According to RPBE on rescaled PBEsol geometries, the B step (close-packed, with a triangular microfacet) on the Ti-ended (111) surface of titanium nitride (TiN) (Fm-3m) (unreconstructed single-layer step, vicinal (221) surface, terrace width 8.6 Å, second most stable edge termination in PBEsol at mid-range chemical potentials, lowest-coordinated atom Ti (CN 2), deficit of 0.33 N atoms per period relative to bulk and terraces) (remark: the same calculation in r2SCAN+rVV10 missed its lab check; the unreconstructed terrace may be unstable against steps) has a formation energy per step period at the center of the chemical potential range bounded by the pure elements of 643 meV, a step line energy at the midpoint of the chemical potential range bounded by the pure elements of 212.5 meV/Å, a step formation energy per period in the Ti-rich limit (μ_Ti of pure Ti) of 132 meV and a step formation energy per period in the N-rich limit (μ_N of pure N) of 1155 meV.